First-principles data

reaction Ru(EtCp)2* → Ru(cyclo[C(CH2CH3)CCHCHCH])(EtCp)* + H* on Ru(10-15) | r2SCAN+rVV10//rev-vdW-DF2 (remark: this method puts whole depositions too far uphill) | reaction energy (each species adsorbed separately): -2.35 eV
trigonal Te [P3121], point defect C_Te | r2SCAN+rVV10 | distance from the C atom to its nearest neighbour, Te (charge 0): 2.03 Å | displacement of the C atom from the lattice site (charge 0): 1.31 Å | distance from the C atom to its nearest neighbour, Te (charge -1): 2.05 Å | displacement of the C atom from the lattice site (charge -1): 1.27 Å | distance from the C atom to its nearest neighbour, Te (charge -2): 2.04 Å | displacement of the C atom from the lattice site (charge -2): 1.13 Å
gas-phase reaction Ru(iPrCp)2 → Ru(iPrCp) + iPrCp | PBE0-D3(BJ) (remark: not checked against measurements) | bond dissociation enthalpy at 298 K: 575.6 kJ/mol | reaction entropy at 298 K and 1 bar: 250 J/(mol K)
the gas-phase dissociative electron attachment e⁻ + MnCl(CO)4 → Mn(CO)4 + Cl⁻ | ωB97M-V//ωB97X-D3(BJ) (remark: not checked against measurements; a ground state's spin is unsure) | thermochemical threshold energy at 0 K: 0.45 eV
monoclinic HfO2, v_O-F_O, in the most stable geometry along its diffusion pathway | PBEsol (remark: a rival form or path lies close; not checked against measurements) | relaxation volume (charge +1, Fermi level at the valence band top): -2.9 Å³ | relaxation volume (charge +1, Fermi level at the conduction band bottom): -1.4 Å³
(1,5-cyclooctadiene)dimethylplatinum adsorbed on hydroxylated α-Al2O3(0001), with 15.3 bridging OH per nm², adsorbed without dissociation, 0.73/nm² | RPBE-D3//r2SCAN+rVV10 (remark: not checked against measurements) | adsorption energy (negative if bound): -0.99 eV
oxidative attack of H2O2 on the Si–Si bond of the SiGe model cluster SiH(GeH3)(SiH3)-SiH3 in aqueous solution, 3 additional explicit water molecules, 1 M etchant, stepwise oxidation | r2SCAN-D4/SMD//B3LYP-D4 (remark: this method missed its lab check) | Gibbs energy of the reactant complex relative to the separated reactants (25 °C): 27.8 kJ/mol | Gibbs energy of the first transition state relative to the separated reactants (Si-O forms and 2 H transfers, 25 °C): 89.1 kJ/mol | Gibbs energy of the intermediate relative to the separated reactants (with the bond whole, 25 °C): 88.7 kJ/mol | Gibbs energy of the second transition state relative to the separated reactants (Si-O forms, Si-Si breaks, O-O breaks and H transfer, 25 °C): 88.5 kJ/mol | Gibbs energy of the product complex relative to the separated reactants (25 °C): -437.9 kJ/mol
amorphous Si28B6P4O75 (BPSG, 3 B : 2 P : 14 Si), reaction Si-O + H2 → Si-H + H-O of one molecule with one Si-O bond, single reaction site picked for a low TS: breaking bond 1.6 Å, first shell of attacked Si 4 O, first shell of leaving O 2 Si, angle at leaving atom 149° | PBE0-D3(BJ) on r2SCAN+rVV10 geometries (remark: the same calculation in r2SCAN+rVV10 missed its lab check on reaction energies; the glass is a bond-switching model) | reaction energy (from the free gas and the empty glass, negative if favourable): 0.81 eV